| crystal | symmetry | system | functional | remark | result |
|---|---|---|---|---|---|
| Pt3VS3Se5 | Cm, #8 | - | rVV10 | - | density of states within about 0.4 eV of the Fermi level 0.394 states/eV per atom; spin polarisation near the Fermi level 45.86 %; largest spin moment on one atom 1.111 μB |
| InAg2Y5 | I4/mcm, #140 | magnesium substitutional on indium (Mg_In), 1 in 4 | HSE | - | substitution energy 1.4 eV |
| IrFe5 | Cmmm, #65 | - | HSE | - | density of states within about 0.2 eV of the Fermi level 0.322 states/eV per atom; spin polarisation near the Fermi level -41.42 %; largest spin moment on one atom 3.062 μB |
| InZnSc6 | P4/mmm, #123 | - | GAM | - | density of states within about 0.4 eV of the Fermi level 1.404 states/eV per atom |
| In6PAs2Sb3 | Cm, #8 | neutral indium monovacancy (V_In) (site 4 of 6), 24-atom cell, from the pure elements | r²SCAN | doubtful | formation energy 3.4 eV |
| PdPtZrSc | F-43m, #216 | (110) face, 4.6 Å film | WC | - | density of states within about 0.2 eV of the Fermi level 0.853 states/eV per atom |
| Ta2VO6 | C2/m | (010) surface, 7.4 Å film | DFT-LDA | - | net magnetic moment 0.3 μB/atom |
| Fe2LaKO6 | P4/mmm, #123 | neutral potassium-on-lanthanum antisite defect (K_La), 40-atom cell | HISS | - | largest spin moment on one atom 3.661 μB |
| SO3 | P2_1/c, #14 | antimony substitutional on sulfur (Sb_S), 12.5% Sb | r2SCAN+D3(BJ) | - | lattice constant a 5.972 Å; lattice constant b 4.124 Å; lattice constant c 9.061 Å; mean distance from the doped site to its 2 nearest neighbours 1.848 Å; change in volume per atom 1.500 % |
| HgCd4S4Se | Imm2, #44 | - | HSE | - | formation energy -0.7 eV/atom |
| MnSeTe | P3m1 | - | r2SCAN+rVV10 | - | density of states within about 0.2 eV of the Fermi level 0.366 states/eV per atom; mean Fermi velocity 5.181 10⁵ m/s; spin polarisation near the Fermi level 63.70 %; largest spin moment on one atom 3.587 μB |
| TiS2 | I41/amd | Pd substituting for Ti, 1 in 8 | vdW-DF2 | - | substitution energy 4.0 eV |
| Ti3MgC | Pm-3m, #221 | tin substitutional on magnesium (Sn_Mg), 1 in 8 | DFT-LDA | - | density of states within about 0.4 eV of the Fermi level 0.658 states/eV per atom |
| Fe3B2 | P4/mbm, #127 | - | r²SCAN | doubtful | lowest optical phonon at the zone centre (negative if imaginary) 161.8 cm⁻¹ |
| Hf2CSn | R3m, #160 | (11-20) face, 4.9 Å film | HSEsol | - | density of states within about 0.2 eV of the Fermi level 0.454 states/eV per atom |
| Cd2MgS2Te | P3m1, #156 | (11-20) face, 10.6 Å film | DFT-LDA | - | electron affinity 4.4 eV |
| Zn4CdSe2Te3 | R3m, #160 | (11-20) face, 4.2 Å film | HISS | - | computed smallest direct gap 3.493 eV |
| TlGeI3 | Pnma, #62 | - | HSE | - | computed band gap 2.6 eV |
| Cd3HgS2Se2 | R3m | (11-20) surface, 4.2 Å film | HSE12 | - | computed smallest direct gap 2.913 eV |
| AgUBa3S6 | R-3c, #167 | zinc substitutional on silver (Zn_Ag), 1 in 4 | r²SCAN | - | substitution energy 0.4 eV |
| NiMg5 | P-62m, #189 | calcium substitutional on magnesium (Ca_Mg) (next to 10 Mg and 2 Ni), 1 in 30 | GGA-PBEsol | - | density of states within about 0.4 eV of the Fermi level 0.446 states/eV per atom |
| Ti2PbO5 | Pmmn, #59 | (100) face, 7.4 Å film | HSE | - | surface energy 0.6 J/m2 |
| BaCa2Au2 | Cmc21 | - | HSE | - | computed band gap 0.0 eV |
| Cu3Y2Si | Fmmm, #69 | neutral silicon monovacancy (V_Si), 36-atom cell, from the pure elements | GGA-PBEsol | - | formation energy 2.4 eV |
| SnCuGd3S7 | P6_3, #173 | neutral sulfur monovacancy (V_S) (site 3 of 3), 24-atom cell | HSE | - | computed widest gap near the Fermi level 1.243 eV; computed gap between filled and empty levels 1.095 eV; net spin moment of the cell 42 μB; largest spin moment on one atom 6.878 μB |
| Sn3AlIr4La2 | P-4m2, #115 | cadmium substitutional on aluminum (Cd_Al), 1 in 4 | r²SCAN | - | density of states within about 0.4 eV of the Fermi level 0.568 states/eV per atom |
| PtFe3 | - | (100) slab, about 7 Å thick | r²SCAN | - | work function 4.6 eV |
| MnAgBr3 | C2/m, #12 | - | SOGGA | - | hole mass (harmonic mean over directions) 1.102 m_e; largest spin moment on one atom 4.420 μB |
| Sn2Ir2Ba | P4/nmm, #129 | - | HSE | - | density of states within about 0.2 eV of the Fermi level 0.448 states/eV per atom |
| O′3-type Na3SbCo2O6 | - | - | PBEsol+DMFT | - | largest lasting moment of a d shell in the paramagnet 2.878 μB; largest instantaneous moment of a d shell 2.900 μB |
| Mo6W5V | Immm, #71 | (001) face, 13.3 Å film | r²SCAN | - | computed band gap 0.0 eV |
| AuTiHfN | Cmcm, #63 | (001) face, 6.4 Å film | PET-MAD-S 1.6 (machine-learned potential) | - | surface energy 1.9 J/m2 |